DFT results

Formula, System, Theory, Remark, Result
bare Rh(111), "Si atom (in SiH; bonded to H, and to 3 Rh of the surface; one of 2 alike) of reacted Si2H6 (split into H2Si2 (on Rh) and 4 × H (on Rh)), coverage 1.01 per nm²", r2SCAN ΔSCF on r2SCAN+rVV10 geometries, not checked against measurements; other products may be lower, chemical shift of the silicon 2p3/2 binding energy relative to Si with 3 H and one Si as neighbours in Si2H6 vapour after adding the work function of the surface without adsorbate -2.21 eV; ΔBE_initial(Si 2p3/2) vs Si bonded to 3 H and Si in gas-phase Si2H6 (adsorbate-free surface WF added) 1.25 eV; Si 2p3/2 final-state shift vs. Si bonded to 3 H and one Si in gas-phase Si2H6 after addition of the adsorbate-free substrate's work function -3.46 eV
4H-silicon carbide, "Si–Cl defect pair (Si_C–Cl_C), 4H polytype, charge +1, Cs symmetry, local vibrational mode: the 3rd highest of 3, mainly a stretch of Si-Si, in a phonon gap", PBEsol at r2SCAN's lattice, "its lab check passed, but had no case like this; the structure may be metastable in r2SCAN", harmonic frequency 624 1/cm
gas-phase reaction AlH2(NEt2) → AlH + HNEt2, -, CCSD(T)//PBE0-D3(BJ), not checked against measurements, enthalpy of reaction at 298 K 205.5 kJ mol⁻¹
the reaction Ir(CH2CHCH2)3(g) + 21 O3(g) → Ir(s) + 9 CO2(g) + 9/2 H2(g) + 21 O2(g) + 3 H2O(g), -, RPBE//rev-vdW-DF2, "this method missed its lab check, putting depositions too far uphill", ΔE_elec of reaction -74.24 eV; reaction Gibbs energy at 200 °C with all gaseous species at partial pressures of 1 bar -84.85 eV; reaction Gibbs energy at 300 °C with all gaseous species at partial pressures of 1 bar -86.98 eV; reaction Gibbs energy at 400 °C with all gaseous species at partial pressures of 1 bar -89.07 eV